{"compound": "Pb3 S2 Se1", "space_group": "P-3m1", "method": "LDA", "bulk modulus K [GPa]": 62}